{"formula": "clean GaAs(110) surface", "case": "reaction AsH3(g) → AsH2* + H* (dissociative adsorption; AsH2 goes to the In atom and H to the As atom) at two bonded surface atoms (bare In and bare As), 1.35 nm² simulation cell", "xc": "r²SCAN+rVV10", "Bader charge of the reacting In atom at the transition state [e]": 0.80, "Bader charge of the reacting H atom at the transition state [e]": 0.00}